When LaAcO2(O2) in C2/m is calculated with r2SCAN+rVV10, the volume per atom is 16.2 Å3/atom.